Simulation summary

Task: estimate the SevenNet-l3i5+D3(BJ) (machine-learned potential) result for rhombohedral In₂O₃.
Answer: energy relative to the Ia-3 structure 18.11 meV/atom

Q: What does PW91 give for A-type Lu₂O₃ [No. 164] (remark: doubtful: it includes the strain energy of another functional's geometry)?
A: The energy relative to the Ia-3 structure is 93.43 meV/atom.

Q: What does PBE give for A-type Y2O3 [P-3m1] (remark: doubtful: it includes the strain energy of another functional's geometry)?
A: The energy relative to the Ia-3 structure is 73.10 meV/atom.

Q: What does PBEsol give for hexagonal La₂O₃ [No. 164]?
A: The energy relative to the Ia-3 structure is -3.08 meV/atom.

Task: estimate the r2SCAN+rVV10 result for R8 Si [R-3].
Answer: energy relative to the Ia-3 structure 8.46 meV/atom